First-principles data

* adsorbate-free Cu (111) facet, I atom (bonded to 3 Cu of the surface; one of 3 alike) of reacted SiI4 (split into ISi (on Cu) and 3 × I (on Cu)), coverage 1.14 per nm²: PBEsol ΔSCF on r2SCAN+rVV10 geometries (remark: its lab check passed, but had no case like this; other products may be lower) I 3d5/2 binding energy (referenced to the Fermi level, calibrated to one measured line) 619.38 eV
* adsorbate-free Ru (0001) facet, I atom (bonded to Hf, and to 2 Ru of the surface; one of 2 alike) of intact adsorbed HfI4, coverage 0.99 per nm²: PBEsol ΔSCF on r2SCAN+rVV10 geometries (remark: its lab check passed, but had no case like this; partly dissociated, with a bond stretched by over 18%) I 3d5/2 binding energy (referenced to the Fermi level, calibrated to one measured line) 620.13 eV
* bare (001) surface of C54-TiSi2, I atom (bonded to Hf, and to Ti of the surface; one of 4 alike) of intact adsorbed HfI4, coverage 0.64 per nm²: RPBE ΔSCF on r2SCAN+rVV10 geometries (remark: its lab check passed, but had no case like this; the thin slab distorts; the surface is metastable, as it has a lower form) I 3d5/2 binding energy (referenced to the Fermi level, calibrated to one measured line) 619.77 eV
* hydroxylated monoclinic HfO2(-111) surface (2.3 terminal OH/nm², 2.3 bridging OH/nm²), I atom (bonded to Hf) of intact adsorbed HfI4, coverage 0.76 per nm²: r2SCAN ΔSCF on r2SCAN+rVV10 geometries (remark: its lab check passed, but had no case like this; at best metastable, as a reacted form is lower; a bond of the surface opens) I 3d5/2 core-electron binding energy (CEBE) from the adsorbate-free substrate's vacuum level on a scale anchored to one measured line 624.76 eV
* Ir(111)-(2×2) with 0.25 ML of O in fcc sites, I atom (bonded to 3 Ir of the surface; accepting an H bond from O) of reacted HI (split into I (on Ir) and H (on O)), coverage 0.98 per nm²: RPBE ΔSCF on r2SCAN+rVV10 geometries (remark: its lab check passed, but had no case like this; other products may be lower) I 3d5/2 binding energy (referenced to the Fermi level, calibrated to one measured line) 619.80 eV
* OH-terminated amorphous InGaZnO4 (6.9 OH nm⁻²), I atom (bonded to Si; accepting 2 H bonds from O) of intact adsorbed SiH2I2, coverage 0.86 per nm²: PBEsol ΔSCF on r2SCAN+rVV10 geometries (remark: its lab check passed, but had no case like this; one small patch, and a learned potential made the glass; the surface is metastable, as it has a lower form; at best metastable, as a reacted form is lower) I 3d5/2 core-electron binding energy (CEBE) from the adsorbate-free substrate's vacuum level on a scale anchored to one measured line 624.13 eV
* adsorbate-free Mo (110) facet, I atom (bonded to Hf, and to Mo of the surface) of intact adsorbed HfI4, coverage 0.89 per nm²: RPBE ΔSCF on r2SCAN+rVV10 geometries (remark: its lab check passed, but had no case like this; partly dissociated, with a bond stretched by over 18%) I 3d5/2 binding energy (referenced to the Fermi level, calibrated to one measured line) 620.02 eV
* amorphous Si3N4 with areal densities of 4.3 × 10¹⁴ NH2/cm² and 4.3 × 10¹⁴ NH/cm², I atom (bonded to Si of the surface; accepting an H bond from N) of reacted HfI4 (split into HfI3 (on N) and I (on Si)), coverage 0.86 per nm²: r2SCAN ΔSCF on r2SCAN+rVV10 geometries (remark: its lab check passed, but had no case like this; one small patch, and a learned potential made the glass; the surface is metastable, as it has a lower form; other products may be lower) I 3d5/2 core-electron binding energy (CEBE) from the adsorbate-free substrate's vacuum level on a scale anchored to one measured line 623.59 eV